Simulation summary

formula & symmetry & case & method & remark & result \\
\hline
monoclinic Mg$_2$MnS$_6$Sc$_2$ & C2/m & - & HSE06 & - & minimum interatomic distance 2.511 Å \\
monoclinic Bi$_4$GeS$_7$ & Cm & neutral S self-interstitial (S$_{\mathrm{i}}$), calculated in a cell of 36 atoms & HSE06 & - & calculated largest eigenvalue gap in the neighborhood of the Fermi level 1.243 eV; calculated gap between the highest occupied and lowest unoccupied levels 1.243 eV \\
antifluorite K$_2$Po (111) surface & - & 9.6 Å thin film & HSE06 & - & calculated lowest direct bandgap 2.380 eV \\
PdNi2Ge2 & Pm & (010) surface, 9.2 Å film & BLYP & doubtful: it includes the strain energy of another functional's geometry & surface energy σ 0.8 J m-2 \\
monoclinic IrRuY$_4$ & C2/c & - & MS0 & - & D(E) averaged from about 0.4 eV below to about 0.4 eV above E$_F$ 0.778 states/eV per atom \\
orthorhombic CaMg$_4$Rh & Pmma & neutral Mg monovacancy (V$_{\mathrm{Mg}}$) (5-fold site), calculated in a cell of 24 atoms & optB86b-vdW & - & D(E) averaged from about 0.4 eV below to about 0.4 eV above E$_F$ 0.535 states/eV per atom \\
YPd2Si2 & I4/mmm & Pt substituting for Pd, 25% Pt & HSE12s & - & D(E) averaged from about 0.4 eV below to about 0.4 eV above E$_F$ 0.389 states/eV per atom \\
tetragonal BiIn & P4/nmm & - & PBEsol & - & D(E) averaged from about 0.4 eV below to about 0.4 eV above E$_F$ 0.352 states/eV per atom \\
alpha-quartz GeO$_2$ & - & Ir substituting for Ge (Ir$_{\mathrm{Ge}}$), 1/9 substitution & LDA & doubtful: it includes the strain energy of another functional's geometry & energy of substitution 6.0 eV \\
tetragonal S$_2$Si & I-42d & Re substituting for Si (Re$_{\mathrm{Si}}$), 1/8 substitution & r2SCAN & - & a 5.563 Å; lattice constant c 8.843 Å; average nearest-neighbor distance at the 4-coordinate dopant site 2.236 Å; relative change in volume per atom 2.380 % \\
tetragonal Al & I4/mmm & - & r2SCAN-L & - & D(E) averaged from about 0.4 eV below to about 0.4 eV above E$_F$ 0.368 states/eV per atom \\
cubic CoIrZnZr & F-43m & Pt substituting for Ir (Pt$_{\mathrm{Ir}}$), 1/8 substitution & mBEEF & doubtful: the cells may be in different spin or electronic states, so their differences needn't come from the stated change & D(E) averaged from about 0.4 eV below to about 0.4 eV above E$_F$ 0.552 states/eV per atom; cell spin magnetic moment 3.675 Bohr magnetons \\
BaAu2GaSi & Cmme & Ni substituting for Au (4-fold site), 1 in 12 & BEEF-vdW & doubtful: it includes the strain energy of another functional's geometry & energy of substitution 0.1 eV \\
In6As5P & P31m & - & r2SCAN+D3(BJ) & doubtful: it includes the strain energy of another functional's geometry & formation energy per atom -0.4 eV atom⁻¹ \\
monoclinic Hg$_3$Pb$_3$S$_5$Se & Cm & - & r2SCAN & - & mean interatomic distance between sulfur and its 3 nearest neighbouring atoms 2.671 Å \\
trigonal Al$_2$As$_3$Ga & P3m1 & neutral As monovacancy (V$_{\mathrm{As}}$) (next to 1 Al and 3 Ga), 24-atom supercell, referenced to the pure elements & rSCAN & doubtful: it includes the strain energy of another functional's geometry & E$_{form}$ 3.7 eV \\